Simulation summary

ordered Sc<sub>0.75</sub>Al<sub>0.25</sub>N [I4/mmm, No. 139] (+0.5% biaxial strain in the (001) plane) was studied in PBEsol, where its lowest Γ-point phonon frequency excluding acoustic modes (imaginary reported as negative) equals 33.68 cm⁻¹.
Within PBEsol, ScInO3 [R3c] is found to have a lowest Γ-point phonon frequency excluding acoustic modes (imaginary reported as negative) of 140.8 cm⁻¹, a mean high-frequency relative permittivity of 4.800, a zero-frequency electronic refractive index (directional average) of 2.191 and a refractive index difference n<sub>e</sub> − n<sub>o</sub> of -0.069.
Within GFN1-xTB (tight binding), Al<sub>4</sub>P<sub>2</sub>AsSb [Pmm2, No. 25] (-2% biaxial strain in the (010) plane) is found to have a lowest Γ-point phonon frequency excluding acoustic modes (imaginary reported as negative) of -27.05 cm⁻¹.
Within PBE, ordered Sn<sub>0.25</sub>Si<sub>0.25</sub>Ge<sub>0.5</sub> [P3m1, No. 156] (+3% biaxial strain in the (0001) plane, other dimensions held) is found to have a lowest Γ-point phonon frequency excluding acoustic modes (imaginary reported as negative) of 52.99 cm⁻¹.